Simulation summary

formula & system & theory & remark & result \\
\hline
a-Si₃N₄ surface at coverages of 4.3 nm⁻² for NH₂ and 4.3 nm⁻² for NH & etch step (*N)3Si(NH2) + HF(g) + NH3(g) → (*N)2SiF(NH2) + *NH + NH3(g) (HF breaking the Si-N back bond, with NH3 as the proton's relay), Si site with initial Si-N bond lengths of 1.72, 1.75, 1.77 and 1.77 Å, cleavage of the 1.77 Å bond, 1.16 nm² surface cell & RPBE//r2SCAN+rVV10 & not checked against measurements; one patch of a glass that a learned potential made; one site of one small amorphous model; the surface is metastable, as it has a lower form & ΔE_ads of the co-adsorbed reactant pair (negative if favorable) -0.68 eV \\
silanol-terminated SiO₂(101) in the α-cristobalite structure, α_OH = 4.9 OH/nm² (single silanols only) & reaction O-AlMe(OiPr)* + H2O + H2O → O-Al(OH)(OiPr)* + CH4 + H2O (co-reactant's ligand exchange; following O-H* + AlMe2(OiPr) → O-AlMe(OiPr)* + CH4; the grafted Al is bonded to one O and one OH of the surface), lateral cell area of 1.63 nm² & ωB97M-V//r2SCAN+rVV10 with a CCSD(T) cluster correction & not checked against measurements & E_ads of both co-adsorbed molecules before reaction (negative if bound) -1.49 eV; E_rxn (separated products vs. separated reactants) -1.38 eV; reaction energy ΔE, separated reactants → adsorbed products (before desorption) -2.09 eV; energy required to desorb both gaseous products 0.71 eV \\
Si(100)-(2×1):H with one H on each dimer atom & etch step (*Si)SiF3 + HF(g) + HF(g) → *SiH + HF(g) + SiF4(g) (HF breaking the last Si-Si back bond, with a second HF as the proton's relay; once the site has reacted with 2 HF), A = 1.18 nm² per surface cell & RPBE//r2SCAN+rVV10 & not checked against measurements & pre-reaction coadsorption energy of both molecules, negative when bound -0.14 eV; reaction energy at infinite separation of both reactants and products -1.81 eV; reaction energy before product desorption, relative to the separated reactants -1.63 eV; E_des of both gaseous products -0.18 eV \\
H-terminated Ge(111) (one H per surface Ge atom) & etch step (*Ge)3GeF + HF(g) + H2O(g) → (*Ge)2GeF2 + *GeH + H2O(g) (HF breaking the Ge-Ge back bond, with H2O as the proton's relay), 1.25 nm² slab model & RPBE//r2SCAN+rVV10 & not checked against measurements & ΔE_ads of the co-adsorbed reactant pair (negative if favorable) -0.44 eV; energy of reaction for infinitely separated reactants and products 0.75 eV; energy of the adsorbed products relative to the separated reactants 0.72 eV; desorption energy E_des of the volatile product 0.04 eV \\
OH/H-terminated Si₀.₅Ge₀.₅(100) (OH on Si and H on Ge in each dimer, alternating sides of the row) & etch step (*Ge)(*GeH)(*Si)Si(OH) + HF(g) + HF(g) → (*Ge)(*GeH)SiF(OH) + *SiH + HF(g) (HF breaking the Si-Si back bond, with a second HF as the proton's relay), scission of the 2.36 Å bond at the Si center initially coordinated by one O (1.66 Å), one Si (2.36 Å) and two Ge (2.40, 2.47 Å), 1.22 nm² cell & HSE06-D3(BJ)//r2SCAN+rVV10 & not checked against measurements; one random arrangement of the alloy & ΔE_ads of the co-adsorbed reactant pair (negative if favorable) -1.33 eV; energy of reaction for infinitely separated reactants and products -0.71 eV; rxn energy (sep. reactants → sep. products, best site found) -0.86 eV; energy of the adsorbed products relative to the separated reactants -1.15 eV \\